First-principles data

Within r2SCAN with HSE06 band edges, theta-Al2O3 (remark: only lower bounds) is found to have a p type limit above valence band of 0.48 eV and a n type limit below conduction band of 0.47 eV.

BaSr2GaO4F in I4/mcm was studied in r2SCAN with HSE06 band edges, where its p type limit above valence band equals 0.75 eV and its n type limit below conduction band equals 1.96 eV.

Y4N2S3 in Pnnm was studied in r2SCAN with HSE06 band edges, where its p type limit above valence band equals 0.97 eV and its n type limit below conduction band equals -1.08 eV.

monoclinic BaMg3TiN4 (barium magnesium titanium nitride) in Cm, No. 8 was studied in r2SCAN with HSE06 band edges, where its p type limit above valence band equals 1.29 eV and its n type limit below conduction band equals 0.77 eV.

21R-SiC in R3m was studied in r2SCAN with HSE06 band edges, where its p type limit above valence band equals -0.53 eV and its n type limit below conduction band equals -1.74 eV.

Within r2SCAN with HSE06 band edges, α-FeP4 in P21/c is found to have a p type limit above valence band of 0.02 eV and a n type limit below conduction band of -0.43 eV.

Within r2SCAN with HSE06 band edges, tetragonal Cu2BeSiS4 in I-42m, No. 121 is found to have a p type limit above valence band of 0.17 eV and a n type limit below conduction band of 1.88 eV.

monoclinic Ge(SeO3)2 in P21/c, No. 14 was studied in r2SCAN with HSE06 band edges, where its p type limit above valence band equals 1.11 eV and its n type limit below conduction band equals 1.26 eV.